Computed values

crystal & space group & case & functional & remark & isotropic ²⁷Al hyperfine coupling a [MHz] & axial ²⁷Al hyperfine coupling b (A∥ = a + 2b) [MHz] \\
\hline
wurtzite AlN & P63mc & Li on Al's site next to Li on Al's site, charge -1, spin 1/2, about C1 symmetry, nucleus: Al with 4 N at 1.86 to 1.95 Å, 1.95 Å from the atom with the most spin & PBEsol on HSE06 geometries & the ground state is unsure; the isotropic part lacks core polarization & -6.53 & 1.59 \\